Computed values

| crystal | space group | theory | result |
|---|---|---|---|
| KBiCuCl6 | C2 | r²SCAN+U+rVV10 | mean Bader basin volume V_Bader of K 21.8 Å³; mean Bader basin volume V_Bader of Bi 20.6 Å³; mean Bader basin volume V_Bader of Cu 10.9 Å³; mean Bader basin volume V_Bader of Cl 33.0 Å³ |
| ZrZnGe2 | P4/nmm | DFT-r2SCAN | mean Bader basin volume V_Bader of Zr 14.5 Å³; mean Bader basin volume V_Bader of Zn 14.0 Å³; mean Bader basin volume V_Bader of Ge 20.2 Å³ |
| SrLaAu4 | Immm | DFT-r2SCAN | mean Bader basin volume V_Bader of Sr 18.7 Å³; mean Bader basin volume V_Bader of La 22.0 Å³; mean Bader basin volume V_Bader of Au 27.2 Å³ |
| La3MgZn8 | R3m | DFT-r2SCAN | mean Bader basin volume V_Bader of La 23.3 Å³; mean Bader basin volume V_Bader of Mg 8.5 Å³; mean Bader basin volume V_Bader of Zn 20.3 Å³ |
| Cs3LaU2Se9 | P-3m1 | r²SCAN+rVV10 | mean Bader basin volume V_Bader of Cs 38.0 Å³; mean Bader basin volume V_Bader of La 21.8 Å³; mean Bader basin volume V_Bader of U 18.8 Å³; mean Bader basin volume V_Bader of Se 36.9 Å³ |
| MnPdAu2 | P4/mmm | DFT-r2SCAN | mean Bader basin volume V_Bader of Mn 10.9 Å³; mean Bader basin volume V_Bader of Pd 15.9 Å³; mean Bader basin volume V_Bader of Au 19.3 Å³ |
| monoclinic alite (Ca3SiO5) | Cm | DFT-r2SCAN | mean Bader basin volume V_Bader of Ca 12.1 Å³; mean Bader basin volume V_Bader of Si 2.8 Å³; mean Bader basin volume V_Bader of O 16.0 Å³ |
| MoPdPt | Pmmn | DFT-r2SCAN | mean Bader basin volume V_Bader of Mo 13.1 Å³; mean Bader basin volume V_Bader of Pd 15.2 Å³; mean Bader basin volume V_Bader of Pt 16.6 Å³ |
| KCePo2 | R-3m | r²SCAN+rVV10 | mean Bader basin volume V_Bader of K 23.0 Å³; mean Bader basin volume V_Bader of Ce 24.0 Å³; mean Bader basin volume V_Bader of Po 56.6 Å³ |
| Ba2CeCdSe5 | Cmc2_1 | r²SCAN+rVV10 | mean Bader basin volume V_Bader of Ba 27.2 Å³; mean Bader basin volume V_Bader of Ce 19.8 Å³; mean Bader basin volume V_Bader of Cd 20.8 Å³; mean Bader basin volume V_Bader of Se 34.8 Å³ |
| Ba7GeN6 | Pbcn | DFT-r2SCAN | mean Bader basin volume V_Bader of Ba 26.2 Å³; mean Bader basin volume V_Bader of Ge 10.1 Å³; mean Bader basin volume V_Bader of N 19.1 Å³ |
| Zn2Mn9O13 | P-1 | r²SCAN+U | mean Bader basin volume V_Bader of Zn 10.7 Å³; mean Bader basin volume V_Bader of Mn 9.9 Å³; mean Bader basin volume V_Bader of O 12.9 Å³ |